Crystal	Symmetry	System	Method	Remark	Result
In₂AlSb₃	No. 156	on the lattice of In2GaSb3	GGA-PBEsol	-	lowest zone-center optical phonon frequency (negative if imaginary) 23.39 cm^-1
SO3	P21/c	+3% biaxial strain in the (010) plane	HSE06+D3(BJ)	without LO-TO splitting	maximum zone-center phonon frequency (no LO-TO splitting) 1560 cm^-1